First-principles data

When ScTe2 (scandium telluride) (C2/m, monoclinic) is calculated with LDA, the DOS within ~0.4 eV of EF is 0.379 states/eV per atom. When substitutional silver on the tantalum site (3-fold site) in epsilon-TaN (P-62m, hexagonal) (with 11.1% silver) is calculated with MS-B86bl, the DOS within ~0.4 eV of EF is 0.251 states/eV per atom. We ran HSE06 on a neutral barium-site vacancy in EuGe2-type BaSi2 (calculated in a cell of 27 atoms) and found that its DOS within ~0.4 eV of EF is 0.298 states/eV per atom. When a sheet of NiS2 (nickel sulfide) (P21/c, monoclinic) (4 monolayers) is calculated with HISS, the electron affinity (EA) is 3.90 eV. We ran r2SCAN on the neutral nitrogen self-interstitial in Y2Sc2GaN5 (yttrium scandium gallium nitride) (R3m, rhombohedral) (calculated in a cell of 30 atoms) and found that its maximum displacement of a host atom from its unrelaxed position is 0.659 Å. We ran r2SCAN on a neutral bismuth-site vacancy in CaLa2CBi (P4/mmm, tetragonal) (calculated in a cell of 30 atoms) and found that its DOS within ~0.4 eV of EF is 0.599 states/eV per atom. When YIrO4 (P21/c) is calculated with HSE06, the DOS within ~0.4 eV of EF is 0.338 states/eV per atom. When the (100) facet of Zr2MoGe2 (zirconium molybdenum germanide) (P4/mbm, tetragonal) (6.8 Å thick film) is calculated with PBEsol, the DOS within ~0.2 eV of EF is 0.983 states/eV per atom.